Computed values

## orthorhombic BiCuO3 [Pnma]
DFT-r2SCAN results
formation enthalpy: -0.96 eV/atom

## Ba2ZrSe2S2 [I4/mmm]
r2SCAN+rVV10 results
formation enthalpy: -2.21 eV/atom

## orthorhombic LaSi3N5 [P212121]
DFT-r2SCAN results
formation enthalpy: -1.48 eV/atom

## monoclinic Ag2Al2Te3S [C2]
r2SCAN+rVV10 results
formation enthalpy: -0.50 eV/atom

## trigonal AgScTe2 [P-3m1]
r2SCAN+rVV10 results
formation enthalpy: -0.93 eV/atom

## monoclinic LiCaGaN2 [P21/c]
DFT-r2SCAN results
formation enthalpy: -0.87 eV/atom

## hexagonal La3CuSnS7 [P63]
DFT-r2SCAN results
formation enthalpy: -1.79 eV/atom

## NiAs-type NbS [P63/mmc]
DFT-r2SCAN results
formation enthalpy: -1.07 eV/atom